Simulation summary

At the rev-vdW-DF2 level, Sn2Ti2SSe7 (space group P3m1) (+2.4% [11-20] uniaxial strain, lateral dimensions fixed) shows a calculated bandgap energy of 0.0 eV.
At the GGA-PBE level, tetragonal Mo5Si3 (space group I4/mcm) ((001) biaxial strain, ε_∥ = +1%, ε_⊥ = 0) shows a N(E) within ~0.4 eV of E_F of 0.671 states/eV per atom, a strain energy of 4.977 meV atom⁻¹ and a mean in-plane stress σ_∥ (positive = tensile) of 5.646 GPa.
At the GGA-PBE level, HfZrNb2O8 (space group P-4m2) (-1.5% biaxial strain in the (001) plane) shows an out-of-plane strain ε_⊥ for the (001) orientation of 0.850 %.
According to GGA-PBEsol, MgGa2GeN4 (space group I-4) has a mean atomic volume of 12 Å^3/atom.
At the r²SCAN level, Sr2NbPbO6 (space group P4/mmm) shows a formation energy per atom of -2.5 eV atom⁻¹.
According to PBE+D3(BJ), Bi4Sb2Te9 (space group C2/m) (remark: doubtful: the gap is so narrow that the bands may be crossed or inverted) has a calculated bandgap energy of 0.1 eV.
According to GGA-PBEsol, cubic SrSi2 (+2.25% (001) biaxial strain) has a strain energy of 5.338 meV atom⁻¹ and a mean in-plane stress σ_∥ (positive = tensile) of 1.754 GPa.
According to GGA-PBE, YCo4Al4Sn4 (space group I4/mmm) has a mean atomic volume of 16 Å^3/atom.